DFT results

orthorhombic Al8 Mo2 Ta1 Ti1 (space group Imm2), neutral aluminum vacancy defect (next to 8 Al, 2 Mo, 1 Ta and 1 Ti), 36-atom simulation cell, with respect to the elemental phases | r2SCAN | formation energy 1.36 eV